## Ge3Hf5N (P63/mcm, No. 193)
r2SCAN results
magnitude of CQ(N): 0.684 MHz
highest N NQR frequency: 0.513 MHz